Simulation summary

With MACE-MPA-0 (machine-learned potential), we obtain for VZr2N3 [Immm] a ΔE_f of -1.45 eV/atom.
Calculations on AuPtScMg [F-43m] with HSE06 hybrid DFT yield a density of states within about 0.2 eV of the Fermi energy of 0.413 states/eV per atom, a mean Fermi velocity ⟨v_F⟩ of 9.732 10⁵ m/s, a shear modulus (VRH average) of 39.84 GPa, a Hill Young's modulus E_H of 107.2 GPa, an elastic modulus C11 of 149.3 GPa and an elastic modulus C12 of 99.56 GPa.
Calculations on AuKSe [Cmcm] with HSE06 hybrid DFT yield a ΔE_f of -0.83 eV/atom.
With r2SCAN meta-GGA, we obtain for Cu2SbTe [P-6m2] a ΔE_f of 0.04 eV/atom.
With HSE06 hybrid DFT, we obtain for Zn2SrO3 [Immm] a unit-cell parameter a of 3.332 Å, a unit-cell parameter b of 4.282 Å, a c-axis lattice parameter of 10.47 Å, a crystal density of 5.920 g cm⁻³ and a mean nearest-neighbour (NN) spacing of 2.112 Å.
Calculations on fluorite-type PtAl2 [Fm-3m] with r2SCAN meta-GGA yield a unit-cell parameter a of 5.904 Å, a crystal density of 8.037 g cm⁻³ and a mean nearest-neighbour (NN) spacing of 2.557 Å. When it is measured, a = 5.92 Å (cF12) and the density is 7.963 g/cm³ (X-ray).
With DFT (PBEsol), we obtain for Al7Ag [Cmmm] a bulk resistivity at room temperature of 6.1 μΩ-cm.
Calculations on AlWO4 [Cmmm] with DFT-LDA yield a calculated band gap of 0.00 eV.